Simulation summary

[HfCl3(OH)(H2O)2](aq) (octahedral, S = 0) was studied in ωB97M-V/SMD//B3LYP-D4 with no outer waters, where its HOMO energy equals -10.471 eV, its LUMO energy (may be a diffuse state) equals 0.496 eV, its continuum solvation energy equals -116.6 kJ/mol and its dipole moment equals 9.79 D.
Ti(OiPr)4 adsorbed on β-Si3N4(0001) with 6.0 NH2 and 6.0 NH per nm² (adsorbed as the whole molecule, 0.67 per square nanometre) was studied in r2SCAN+rVV10 (remark: not checked against measurements), where its adsorption energy (negative if bound) equals -1.14 eV.
Br atom loss on electron ionization of gaseous SO2Br2 leaving a rearranged SO2Br⁺ cation and 2 free electrons was studied in ωB97M-V//ωB97X-D3(BJ) (remark: not checked against measurements), where its thermochemical threshold energy at 0 K equals 11.36 eV.
Within transition-state theory with Eckart tunneling on r2SCAN-D4//ωB97X-D3(BJ), BCl3 + SiH4 → BHCl2 + SiH3Cl (gas-phase ligand exchange) (remark: not checked against measurements) is found to have a log10 of the rate constant in cm³ molecule⁻¹ s⁻¹ (100 °C, high-pressure limit) of -26.4, a log10 of the rate constant in cm³ molecule⁻¹ s⁻¹ (200 °C, high-pressure limit) of -23.5, a log10 of the rate constant in cm³ molecule⁻¹ s⁻¹ (300 °C, high-pressure limit) of -21.6 and a log10 of the rate constant in cm³ molecule⁻¹ s⁻¹ (400 °C, high-pressure limit) of -20.2.
Within harmonic transition-state theory on optB88-vdW//rev-vdW-DF2, the reaction Co(Me-amd)2* → Co(CH3NC(CH3)NCH2)(Me-amd)* + H* on Al/Co-terminated CoAl(110) (Me-amd: N,N'-dimethylacetamidinate) (remark: the same calculation in rev-vdW-DF2 missed its lab check on barriers) is found to have a log10 of the forward rate constant in s⁻¹ (200 °C) of 6.9, a log10 of the forward rate constant in s⁻¹ (300 °C) of 7.9, a log10 of the forward rate constant in s⁻¹ (400 °C) of 8.6, a log10 of the backward rate constant in s⁻¹ (300 °C, per site at unit coverages) of 3.4 and a log10 of the reaction probability per collision from the gas (300 °C) of 0.0.
The etch step HBr(g) → Br (on 1 Pt) + H (on 1 O) (HBr splitting its H-Br bond, starting over Pt and O) on Pt(111), with a quarter layer of O in fcc hollows (2×2) (1.07 nm² cell) was studied in RPBE//r2SCAN+rVV10 (remark: not checked against measurements; its electronic state is in doubt), where its adsorption energy before reaction (negative if bound) equals 0.15 eV and its reaction energy (from the separated reactants to the product) equals -0.55 eV.
hydrolysis of the Ge–O bond in the GeO2 cluster model Ge(OH)F2-OGe(OH)3 by H2O in aqueous solution (associative pathway in pure water, 3 extra explicit H2O) was studied in ωB97M-V/C-PCM//B3LYP-D4 (remark: this method missed its lab check), where its Gibbs energy of the reactant complex relative to the separated reactants (25 °C) equals 9.3 kJ/mol, its Gibbs energy of the first transition state relative to the separated reactants (Ge-O forms, 25 °C) equals 5.5 kJ/mol, its Gibbs energy of the first intermediate relative to the separated reactants (adduct, 25 °C) equals 0.6 kJ/mol, its Gibbs energy of the second transition state relative to the separated reactants (Ge-O forms, 25 °C) equals 3.4 kJ/mol, its Gibbs energy of the second intermediate relative to the separated reactants (adduct, 25 °C) equals -13.8 kJ/mol and its Gibbs energy of the third intermediate relative to the separated reactants (adduct, 25 °C) equals 10.4 kJ/mol.
gaseous WH4⁺ (doublet, cation of: tungsten tetrahydride) was studied in ωB97X-D3(BJ), where its Hirshfeld charge on the W atom equals 1.00 e, its Hirshfeld charge on each H atom equals 0.00 e, its Hirshfeld spin population on the W atom equals 0.97 and its Hirshfeld spin population on each H atom equals 0.01.
a (111) superlattice composed of the perovskites SrTiO3 and BaTiO3 (repeat unit of 1 + 3 cation layers, cell fully relaxed in R3m, pseudocubic a, b, c from shortest to longest, fixed-cell monodomain response at 0 K) was studied in LDA (remark: the same calculation in r2SCAN+rVV10 missed its lab check; functionals disagree over twofold along one direction; the cell is polar, so this may be a frozen ferroelectric's response; omits the quantum motion that keeps real SrTiO3 non-polar), where its lowest principal static permittivity equals 84.2, its middle principal static permittivity equals 182 and its highest principal static permittivity equals 201.
N2H4* dissociation to NH2NH* + H* on F/Mo(110) with 10.7 F atoms/nm² (surface cell area 1.12 nm²) was studied in harmonic transition-state theory on rev-vdW-DF2 (remark: this method missed its lab check on clean surfaces' barriers; the layer has a lower arrangement that the search missed; the layer rearranges into a higher form than its reference, and a lower one may exist; any barrier to entering the layer is left out), where its log10 of the reaction probability per collision from the gas (300 °C, if the layer doesn't block it) equals 0.0.
Within harmonic transition-state theory on RPBE//rev-vdW-DF2, the reaction CHCCCH* → 2 CHC* on Si-terminated IrSi(011) (axes b < a < c) (remark: the barrier may be too low, as DFT didn't follow the whole path) is found to have a log10 of the forward rate constant in s⁻¹ (200 °C) of -3.7, a log10 of the forward rate constant in s⁻¹ (300 °C) of -0.7, a log10 of the forward rate constant in s⁻¹ (400 °C) of 1.5, a log10 of the backward rate constant in s⁻¹ (300 °C, per site at unit coverages) of 5.0 and a log10 of the reaction probability per collision from the gas (300 °C) of -2.1.
Within r²SCAN, ZnO:B (P63mc, [B] = 2.6×10²¹ cm⁻³, 6.25% of Zn sites) (without spin-orbit coupling, periodic arrangement of neutral dopant atoms, undoped bulk r2SCAN cell dimensions) (remark: not checked against measurements; the mass is rough, as the band is strongly mixed) is found to have a band velocity relative to the undoped band's (corrected for the array's band folding, at the Fermi surface) of 0.84.
gaseous Ir(PF3)2 (name: bis(trifluorophosphine)iridium) was studied in ωB97M-V//ωB97X-D3(BJ), where its change in the cation's energy on relaxing from the neutral's geometry equals -0.74 eV and its change in the anion's energy on relaxing from the neutral's geometry equals -0.76 eV.
Within scalar-relativistic r2SCAN, a pair of neutral Mg and Sr atoms in vacuum (lowest-lying state found, unrestricted orbitals) is found to have an expectation value of S² (0.5 Å apart) of 0.00, an expectation value of S² (0.6 Å apart) of 2.00, an expectation value of S² (0.7 Å apart) of 1.00, an expectation value of S² (0.8 Å apart) of 1.00, an expectation value of S² (0.9 Å apart) of 1.00 and an expectation value of S² (1 Å apart) of 1.00.
Within r2SCAN-D4//ωB97X-D3(BJ), the gas-phase dissociative electron attachment e⁻ + CHClBr → CHCl⁻ + Br (remark: not checked against measurements) is found to have a thermochemical threshold energy at 0 K of 1.85 eV.
Within RPBE//rev-vdW-DF2, the reaction SiI2OCH(CH2N(CH3)2)(CH3)* → dmap* + SiI2* on Si-terminated NiSi2(111) (dmap: 1-dimethylamino-2-propoxide) (remark: the saddle has no imaginary mode on a rigid slab; a reactant or product has no intact minimum) is found to have an activation barrier from the adsorbed reactant of 0.70 eV.